Simulation summary

At the DFT (r2SCAN) level, the (001) surface of HfZrGa2 (space group I-4m2) (10.1 Å film) shows a work function Φ of 3.07 eV.
According to r²SCAN+rVV10, a (112̄0)-oriented surface of Ni₂RhTe₆ (space group P3̄1m) (d_slab = 6.7 Å) has a work function Φ of 5.08 eV.
At the HSE06+D3(BJ) level, a sheet of Hf2NbSnS8 (space group P2/m) (1 layer) (remark: doubtful) shows a work function Φ of 5.52 eV.
At the DFT (PBEsol) level, a (010)-oriented surface of beta-CO₂Rb (d_slab = 22.6 Å) shows a work function Φ of 3.84 eV.